{"compound": "LaIr2In2", "space_group": "I4/mmm, No. 139", "method": "SOGGA", "electronic DOS in a window of about ±0.2 eV centered on the Fermi energy [states/eV per atom]": 0.543}
{"compound": "Sn2Zr2O", "space_group": "P4/mmm, No. 123", "method": "HSE06", "electronic DOS in a window of about ±0.2 eV centered on the Fermi energy [states/eV per atom]": 0.531}
{"compound": "A15 Nb3Al", "system": "-1.5% [001] uniaxial strain", "method": "r²SCAN+SOC", "electronic DOS in a window of about ±0.2 eV centered on the Fermi energy [states/eV per atom]": 1.369, "strain energy E_s [meV/atom]": 0.513, "stress along the uniaxial loading direction (positive for tension) [GPa]": -1.971}
{"compound": "CaGa2", "space_group": "P6/mmm, No. 191", "method": "HSE06", "remark": "doubtful: it relaxed to a cell whose proportions differ from the given one's by over 8%", "electronic DOS in a window of about ±0.2 eV centered on the Fermi energy [states/eV per atom]": 0.381, "average Fermi velocity [10⁵ m/s]": 6.830}
{"compound": "La3Cu2Cd4", "space_group": "C2/m", "system": "on the lattice of La3Cu2Zn4", "method": "r²SCAN+SOC", "electronic DOS in a window of about ±0.2 eV centered on the Fermi energy [states/eV per atom]": 0.774}
{"compound": "In2Zr2Se3S3", "space_group": "Pm, No. 6", "system": "ε_biax = +3% in the (001) plane, all other strains zero", "method": "PBEsol", "electronic DOS in a window of about ±0.2 eV centered on the Fermi energy [states/eV per atom]": 0.614, "strain energy E_s [meV/atom]": 6.369, "average in-plane normal stress (+ tensile, − compressive) [GPa]": 1.291}
{"compound": "CdMgSTe", "space_group": "I-4m2, No. 119", "system": "P = 2 GPa", "method": "v2-sregTM", "remark": "doubtful: the average over energy may be far from the value at the Fermi level itself, and can even change the other way", "electronic DOS in a window of about ±0.2 eV centered on the Fermi energy [states/eV per atom]": 0.058}
{"compound": "La3AuGa5", "space_group": "P-62m, No. 189", "method": "PBEsol", "electronic DOS in a window of about ±0.2 eV centered on the Fermi energy [states/eV per atom]": 0.525}
{"compound": "Zn5S2Se2Te", "space_group": "P-1", "method": "PBEsol", "electronic DOS in a window of about ±0.2 eV centered on the Fermi energy [states/eV per atom]": 0.116}
{"compound": "TaSiP", "space_group": "P4/nmm, No. 129", "method": "SCAN", "electronic DOS in a window of about ±0.2 eV centered on the Fermi energy [states/eV per atom]": 0.226}
{"compound": "PtCo4Al5", "space_group": "P4/m, No. 83", "method": "PBEsol", "electronic DOS in a window of about ±0.2 eV centered on the Fermi energy [states/eV per atom]": 0.502, "spin polarisation in the vicinity of the Fermi level [%]": 46.98, "max. atomic spin moment m_s [μB]": 0.371}
{"compound": "Ca2Ir2Pb", "space_group": "Immm, No. 71", "system": "keeping the Ca2Ir2Al lattice", "method": "PBEsol", "electronic DOS in a window of about ±0.2 eV centered on the Fermi energy [states/eV per atom]": 0.442}